DFT results

beta-Ga2O3, iron at the gallium position next to nitrogen at the oxygen position, charge +1, spin 5/2, on the Ga site with 6 O at a mean 2.00 Å and the O site with 3 Ga at a mean 1.87 Å, about Cs symmetry, nucleus: Ga with 4 O at 1.83 to 1.86 Å, 3.34 Å from the atom with the most spin, mean of 2 alike
functional: HSE06
remark: the isotropic part lacks core polarization
isotropic ⁶⁹Ga hyperfine coupling a: 6.18 MHz
axial ⁶⁹Ga hyperfine coupling b (A∥ = a + 2b): 0.80 MHz

Ni_2/C54-TiSi2(001) (bare), lowest-energy structure found, surface reactions included
functional: r2SCAN+rVV10
remark: this method missed its lab check; may include a change of the surface itself; it reacts with the surface, and a lower structure may well be missing; the thin slab distorts; the surface is metastable, as it has a lower form
binding energy per atom against isolated adatoms (positive if bound): 0.16 eV

polar orthorhombic HfO2 in Pca2_1, titanium at the hafnium position next to zirconium at the hafnium position, charge -2, spin 1, about C1 symmetry, nucleus: Ti with 7 O at 2.15 to 2.40 Å, part of the defect and with the most spin
functional: DD-PBE0 on HSE06 geometries
remark: the electron may be partly the host's own
net spin on the atom (in its Voronoi cell): 1.637 electrons

InP in F-43m, ordered substitutional alloy with Si occupying 1/8 of the In sites, In7SiP8 (F-43m), uncharged cell, pure shear stress on (111) along [11-2], other stresses zero
functional: RPBE
true shear stress (at 1.4% shear strain): 0.26 GPa
true shear stress (at 3.5% shear strain): 0.62 GPa
true shear stress (at 7% shear strain): 1.17 GPa
true shear stress (at 10.5% shear strain): 1.61 GPa
true shear stress (at 14% shear strain): 2.02 GPa
true shear stress (at 17.5% shear strain): 2.42 GPa

alpha-cristobalite SiO2 (101) surface carrying 4.9 × 10¹⁴ single silanols/cm², band of the symmetric C-H stretch of CH3 bonded to N (5 modes per cell) at the reacting site after the step Zr-O-H* + Hf(NMe2)4 → Zr-O-Hf(NMe2)3* + HNMe2 (earlier: ZrCl4 binds at O-H and loses Cl as HCl, then H2O replaces the grafted group's Cl with OH, releasing HCl (three times)), simulation cell of 1.6 nm²
functional: rev-vdW-DF2
remark: not checked against measurements; the product may have lower forms
infrared intensity (per cell, field normal to the surface): 180 km/mol

amorphous In-Ga-Zn oxide (In:Ga:Zn = 1:3:6), O atom (bonded to 1 In, 1 Ga and 2 Zn; 3.37 Å from the defect) at an O vacancy (charge +2; the missing O was bonded to 2 Ga and 1 Zn; nearest metals Ga at 2.0 Å, Zn at 2.5 Å, Zn at 3.1 Å, Ga at 3.2 Å and Zn at 3.4 Å)
functional: LAK on r2SCAN geometries
remark: such values missed their lab check; a learned potential made the glass; includes a lasting rearrangement of the glass
quadrupole coupling C_Q of ¹⁷O: -3.45 MHz

InAlP2 (P-4m2) with Sn on 12.5% of the Al sites (1.4×10²¹ cm⁻³), ordered alloy, periodic array of neutral dopants, at the undoped r2SCAN lattice, no spin-orbit coupling
functional: HSE06 on r2SCAN geometries
remark: not checked against measurements; its carriers are neither clearly free nor bound
calculated mean energy of the majority-spin Sn s level in the gap (above the valence band edge): 2.01 eV
calculated bottom of the majority-spin Sn s level in the gap (above the valence band edge): 1.82 eV
calculated top of the majority-spin Sn s level in the gap (above the valence band edge): 2.10 eV
filling of the majority-spin Sn s level in the gap: 100 %
share on Sn of the majority-spin Sn s level in the gap: 31 %

reaction Rh(C2H4)2(acac)* → Rh(CH3C(O)CHC(CH2)O)(C2H4)2* + H* on Rh(111) precovered with 15.9 Si per nm², 1.57 nm² cell, acac: acetylacetonate
functional: rev-vdW-DF2
remark: this method missed its lab check on clean surfaces' barriers; it binds differently on the clean surface; the clean surface's cell may differ in width
energy of the transition state less that on the clean surface, both relative to the gas: 2.80 eV